Simulation summary

Calculations on an atomically thin sheet of monoclinic germanium monophosphide (2 layers thick) with r²SCAN+D3(BJ) yield a cleavage energy Ecl of 0.36 J m⁻².
Calculations on Bi substituting for Te (site 3 of 8) in ZrMo3Te8 [Pm] (1 in 16) with rVV10 yield an energy of substitution of 0.55 eV.
Calculations on an atomically thin sheet of chromous bromide [C2/m] (4 layers thick) with PBE+D3(BJ) (remark: not the ground state) yield a mean nearest-neighbor separation of 2.527 Å, a thickness between the outermost atoms of 21.43 Å and a mean interlayer d-spacing of 6.132 Å.
With WC, we obtain for the (0001) surface of Ni3Sn [P63/mmc] (8.4 Å film) (remark: doubtful: it includes the strain energy of another functional's geometry) a surface energy per unit area of 1.63 J m⁻².
With GGA-PBEsol, we obtain for neutral antisite tellurium on the antimony sublattice in GST-124 [R-3m] (periodic cell with 28 atoms) a density of states N(E) averaged over approximately EF ± 0.4 eV of 0.467 states/eV per atom.
With vdW-DF-cx, we obtain for the ordered Cd0.2Zn0.8Se (100) surface [I-4m2] (8.1 Å slab) an ionization energy of 5.64 eV.
With PBE+D3(BJ), we obtain for ordered Hf0.4Zr0.6S2 [C2/m] a calculated lowest direct bandgap of 0.833 eV.
With r²SCAN, we obtain for ThOs2B2 [Fddd] a lattice constant a of 6.596 Å, a b lattice parameter of 9.078 Å and a lattice constant c of 10.13 Å.